| Compound | Symmetry | System | Method | Remark | DOS within ~0.4 eV of E_F [states/eV per atom] |
|---|---|---|---|---|---|
| In5GaTe8 | I-4 | at 2 GPa | OFR2 | - | 0.262 |
| Au8Ba2Bi3Sb | Pm | - | TASK | - | 0.256 |
| indium monoantimonide (InSb) | Cmcm | - | TM | doubtful: it relaxed to a cell whose proportions differ from the given one's by over 8% | 0.372 |
| Sr3Rh7Cu2 | R-3m | at 2.5 GPa | r²SCAN | - | 1.039 |
| Li3MgPt4Zn4 | Cm | - | HSE06 | - | 0.204 |
| InAu2Sb | P-1 | - | TM | - | 0.410 |
| Ca8Pd6CuAg | Fmm2 | -4.5% biaxial strain in the (100) plane, other dimensions held | vdW-DF | - | 0.372 |
| NiAg8In5 | Amm2 | - | WC | - | 0.344 |